Computed values

| Crystal | Theory | Areal energy density of the interface [J/m2] |
|---|---|---|
| Pb/Si(110) | r²SCAN | 0.835 |
| Ti3SiC2/BeTe(110) | r²SCAN | -0.277 |
| Ti/ZnSe(110) | r²SCAN | -0.323 |
| CoSi on Cd2SeTe(001) | r²SCAN | 1.90 |
| Zr5Si3/CdSe(000-1) | r²SCAN | -0.692 |
| Hf on ZnS(110) | r²SCAN | -0.708 |
| Mo/In2AsP(001) | r²SCAN | 0.690 |
| ErSi/Si(111) | r²SCAN | 0.928 |
| Al/InGaAs2(110) | r²SCAN | 0.429 |
| LaSi/SiGe(110) | r²SCAN | 0.164 |
| Zr5Si3 on ZnSe(110) | r²SCAN | 0.209 |
| Er/SiGe(100) | r²SCAN | -3.00 |
| Y3Si5/Si(100) | r²SCAN | 1.09 |
| V3Si/GaP(110) | r²SCAN | 0.762 |
| Ti on AlP(001) | r²SCAN | -0.716 |
| Cu/Cd2SeTe(001) | r²SCAN | 1.06 |
| Ni2Ge/Ga2AsSb(110) | r²SCAN | 0.800 |
| Er5Si3/Si(111) | r²SCAN | 0.700 |
| TiGe2 on In2AsP(110) | r²SCAN | 0.977 |
| Os/CdSe(10-10) | r²SCAN | 2.09 |
| Mo3Ge/Si(111) | r²SCAN | 0.823 |
| Ni2Si/InAs(100) | r²SCAN | 1.36 |
| V/GaP(100) | r²SCAN | -0.273 |
| NiGe/ZnS(001) | r²SCAN | 1.37 |